DFT results

Q: What does r2SCAN+rVV10 give for Y-doped antipolar orthorhombic Pbca Hf₀.₅Zr₀.₅O₂ with 6.25% Y on the cation sites and 1.56% charge-compensating O vacancies on the O sites (coherent with the (111) plane of the polar phase at +3% biaxial strain, in its own most stable orientation, one SQS supercell (Hf₁₅Zr₁₅Y₂O₆₃)) (remark: not checked against measurements)?
A: The pseudocubic short-axis length is 5.106 angstrom, the bpc (apc ≤ bpc ≤ cpc) is 5.152 angstrom and the length of the longest pseudocubic cell edge is 5.304 angstrom.

Task: estimate the r2SCAN+rVV10 result for Ti-doped orthorhombic Pbcn Hf₀.₅Zr₀.₅O₂ with 6.25% of cation sites doped (coherent with the (001) plane of the polar phase at -2% biaxial strain, in its own most stable orientation, one SQS supercell (Hf₁₅Zr₁₅Ti₂O₆₄)) (remark: not checked against measurements).
Answer: pseudocubic short-axis length 4.918 angstrom, bpc (apc ≤ bpc ≤ cpc) 5.138 angstrom and length of the longest pseudocubic cell edge 5.688 angstrom

Task: estimate the DFT (PBEsol) result for the P21/c monoclinic phase of ZrO₂ with Al dopants at 6.25% of cation sites and charge-neutralizing O vacancies at 1.56% of sites (coherent with the (001) plane of the polar phase at -3% biaxial strain, in its own most stable orientation, one SQS supercell (Zr₃₀Al₂O₆₃)) (remark: not checked against measurements).
Answer: pseudocubic short-axis length 4.882 angstrom, bpc (apc ≤ bpc ≤ cpc) 5.083 angstrom and length of the longest pseudocubic cell edge 5.411 angstrom

Q: What does DFT-LDA give for the tetragonal (P42/nmc) phase of HfO₂ doped with Be on 3.12% of cation sites, with 1.56% of the O sites vacant for charge compensation (coherent with the (111) plane of the polar phase at +2% biaxial strain, in its own most stable orientation, one SQS supercell (Hf₃₁BeO₆₃)) (remark: not checked against measurements; the tetragonal cell is distorted, and is tetragonal only on average)?
A: The pseudocubic short-axis length is 5.013 angstrom, the bpc (apc ≤ bpc ≤ cpc) is 5.064 angstrom and the length of the longest pseudocubic cell edge is 5.123 angstrom.